Calculated properties

- tungsten disilicide (No. 139), vacancy-assisted cadmium migration, on Si's site, paired with a vacancy of Si: PBEsol on r²SCAN geometries (remark: the same calculation in r2SCAN missed its lab check; may not be converged with the cell's size) activation energy for diffusion with a frozen-in vacancy concentration 0.84 eV
- α-cristobalite SiO2(101) with a surface fluorine density of 4.9 nm⁻², etch step (*O)3SiF + CF3(g) → (*O)2SiF(CF3) + *O• (CF3• breaking the Si-O back bond, from the Si side), 1.63 nm² cell: r²SCAN+rVV10 calculated Eg of the thin slab before reaction, surface states included 7.07 eV, calculated Eg of the thin slab at the TS, surface states included 0.77 eV, calculated band gap of the thin slab with adsorbed products, including surface states 1.70 eV
- amorphous Si3N4 slab with 4.3 F/nm² and 4.3 NH/nm² on its surface, O atom (in O2; bonded to O) of reacted O3 (split into O (on N) and O2 (on Si)), coverage 0.86 per nm²: PBEsol ΔSCF on r²SCAN+rVV10 geometries (remark: not checked against measurements; one small patch, and a learned potential made the glass; the surface is metastable, as it has a lower form; other products may be lower; less sure, as electrons probably drifted into a level that the hole pulls down) O 1s XPS binding-energy shift relative to O bonded to 2 O in O3 gas -10.47 eV
- w-AlN with 6.25% Zr and 2.08% compensating vacancies on the cation sublattice, (0001) film at +1% biaxial strain, one quasi-random Al44Zr3N48 cell: r²SCAN+rVV10 average AIM (Bader) charge of N -2.44 e
- germanium, S_Ge–Bi_Ge, at the measured lattice, charge 0, spin 1/2, about Cs symmetry, nucleus: Ge with 4 Ge at 2.45 Å, 6.22 Å from the atom with the most spin: r²SCAN on HSE06 geometries (remark: this charge is never the stable one; sensitive to the k-mesh; the isotropic part lacks core polarization) a_iso(⁷³Ge) -8.72 MHz, uniaxial part (A∥ − A_iso)/2 of the Ge-73 hyperfine tensor -0.32 MHz
- Li+In co-substituted rocksalt ZnO (cation-site fractions: 16.7% Li, 16.7% In), stress-free, one quasi-random Zn32Li8In8O48 cell: r²SCAN+rVV10 (remark: not checked against measurements) a-axis lattice constant 4.303 Å
- O vacancy decorated with 2 H atoms near the amorphous La2O3/amorphous SiO2 interface, 6.0 Å into the amorphous SiO2 from interface 1: HISS (remark: one site in one model; the passivant doesn't stay bonded at the defect; includes a wider rearrangement of the stack; an unsure charge correction; the same calculation in HSE06 missed its lab check) ε(+4/0) − E_VBM, a-La2O3 1.25 eV
- amorphous Ga-Zn-O with Ga:Zn = 1:5, O atom (bonded to 1 Ga and 3 Zn; 3.94 Å from the defect) at interstitial H (charge -1; as a hydroxyl; nearest metals Zn at 2.5 Å, Zn at 2.5 Å, Zn at 2.8 Å, Zn at 2.9 Å and Ga at 3.0 Å): r2SCAN meta-GGA (remark: not checked against measurements; a learned potential made the glass; metals trap two of the electrons, and in HSE06 such forms are almost never as stable as charge +1; includes a lasting rearrangement of the glass; without the cell's charged background, about 0.2 eV higher per unit of positive charge; with the core hole its sign may differ) initial-state ΔBE(O 1s) vs. the O mean in the defect-free film 0.20 eV, ΔEB(O 1s, initial state) with respect to the same site in the defect-free cell 0.07 eV
- the reaction cyclo[CCHCHCH(O)CHCH]* → cyclo[CCCHCH(O)CHCH]* + H* on Ir(100): RPBE//rev-vdW-DF2 activation barrier relative to the adsorbed reactant 0.52 eV
- initially clean Cu(111) with 4.6 N atoms added per nm², recoil ejection of CuN from the surface, kick along the outward normal to the group CuN as a whole with ligands that it shared with its neighbours, which has 8 Cu-Cu, 1 Cu-N and 3 N-Cu bonds to the surface and whose Cu lies 0.27 Å below the highest atom, 0.66 nm² cell at 0 K, one trajectory after a recoil of 8.228 eV, the departing fragment being the kicked atoms with any ligands that hung on them, less any that have broken away: r²SCAN molecular dynamics departing fragment's kinetic energy normal to the surface at 148.95 fs 1.00 eV, departing fragment's kinetic energy normal to the surface at 174.22 fs 0.69 eV, departing fragment's kinetic energy normal to the surface at 177.02 fs 0.68 eV
- rutile titanium dioxide (No. 136), V_Ti defect, net spin 1 μB at charge -3 and 0 μB at charge -4: DD-r²SCAN (remark: one charge is never the lowest (negative U); depends on the cell's size; such values missed their lab check) Eem for electron capture at q = -3 (vertical, if radiative) 1.52 eV
- amorphous InGaZnO4 with 6.9 OH per nm², Zn atom (bonded to 2 C, and to O of the surface) of intact adsorbed ZnEt2, coverage 0.43 per nm²: r²SCAN+rVV10 (remark: one small patch, and a learned potential made the glass; the surface is metastable, as it has a lower form) d_min(Zn–C) 1.96 Å, maximum bond distance r_max(Zn–C) 1.97 Å, zinc–oxygen bond distance to the surface 2.13 Å, height above the topmost non-hydrogen atom of the adsorbate-free surface 0.6 Å
- amorphous In-Ga-O with In:Ga = 2:1, H atom (neighbours Ga at 1.74 Å (which has 5 O), In at 1.90 Å (4 O); nearest O at 2.63 and 2.66 Å) at an O vacancy holding one H (charge -1; as H on metal; the missing O was bonded to 2 In and 1 Ga; nearest metals Ga at 1.8 Å, In at 2.0 Å, In at 2.4 Å, In at 3.4 Å and In at 3.5 Å): LAK on r²SCAN geometries (remark: such values missed their lab check, which had only other elements; a learned potential made the glass; it may ionize in a larger cell; metals trap two of the electrons, and in HSE06 such forms are almost never as stable as charge +1; includes a lasting rearrangement of the glass) quadrupolar coupling C_Q(²H) 0.059 MHz, EFG asymmetry parameter η 0.18
- tantalum (No. 229), free-standing 2.96 nm thick (111) film, 31 atomic layers, 300 K, current along [1-21]: PBEsol + non-self-consistent spin-orbit coupling on rescaled r²SCAN geometries (remark: not checked against measurements; functionals differ widely on its moments) ballistic-limit G/W 29.6 G₀/nm, area-normalized ballistic conductance 0.780 ×10¹⁵ S/m², specific ballistic conductance (G/A) divided by its bulk value 0.429, fraction of bulk conductivity at the same constant scattering time 0.202
- reaction H2* → 2 H* on Ru(10-15) precovered with 1.8 dmbd per nm², 1.69 nm² cell, dmbd: 2,3-dimethylbutadiene: RPBE//rev-vdW-DF2 (remark: an adsorbed state may be short-lived; it may split as it lands; no saddle was found on the path) barrier along the proposed path, relative to the adsorbed reactant 0.00 eV
- Co(CO)3(NO)/CoSi(100) adsorption system (Co/Si-terminated, precovered with 13.7 Si atoms nm⁻²), 1.17 nm² cell: r²SCAN+rVV10//rev-vdW-DF2 (remark: the same calculation in rev-vdW-DF2 missed its lab check on clean surfaces; an adsorbed state may be short-lived; the slab's lower magnetic state isn't used) adsorption energy E_ads (negative = bound) -2.04 eV